Simulation summary

Crystal & Space group & Case & Functional & Remark & Result \\
\hline
Cs3Ag2Br & #123 & - & r2SCAN meta-GGA & - & directionally averaged hole effective mass (harmonic mean) 0.215 m_0 \\
Rb2NaAlH6 & Fm-3m & - & r2SCAN meta-GGA & - & directionally averaged hole effective mass (harmonic mean) 1.060 m_0 \\
YAgS2 & #164 & - & DFT (PBEsol) & - & directionally averaged hole effective mass (harmonic mean) 0.373 m_0; polycrystalline shear modulus in the Voigt-Reuss-Hill approximation 15.85 GPa; Hill Young's modulus E_H 44.40 GPa; C11 122.7 GPa; C12 51.16 GPa \\
Sc2Se3 & C2/m & - & r2SCAN meta-GGA & - & directionally averaged hole effective mass (harmonic mean) 0.348 m_0; relative energy E_rel (reference: R-3 structure) -16.03 meV/atom \\
Sr3Sc2Au2O5Se2 & #139 & - & r2SCAN+D3(BJ) & - & directionally averaged hole effective mass (harmonic mean) 0.792 m_0 \\
Rb4TeSeS4 & #8 & - & r2SCAN+D3(BJ) & - & directionally averaged hole effective mass (harmonic mean) 5.394 m_0 \\
MgZnO2 & R3m & +1% biaxial strain in the (0001) plane & GLLB-SC & doubtful & directionally averaged hole effective mass (harmonic mean) 0.914 m_0 \\
Sc2InGaO6 & #164 & - & DFT (PBEsol) & - & directionally averaged hole effective mass (harmonic mean) 0.692 m_0; polycrystalline shear modulus in the Voigt-Reuss-Hill approximation 44.92 GPa; Hill Young's modulus E_H 123.7 GPa; C11 251.6 GPa; C12 209.8 GPa \\
YTi2TaO8 & #119 & - & r2SCAN meta-GGA & - & directionally averaged hole effective mass (harmonic mean) 4.986 m_0 \\
ScInN2 & P2/m & - & MGGAC & doubtful & directionally averaged hole effective mass (harmonic mean) 0.654 m_0 \\
MgSc2O4 & #64 & - & DFT (PBEsol) & doubtful & directionally averaged hole effective mass (harmonic mean) 2.114 m_0 \\
Cd3MgS3Te & #160 & - & r2SCAN meta-GGA & - & directionally averaged hole effective mass (harmonic mean) 0.409 m_0 \\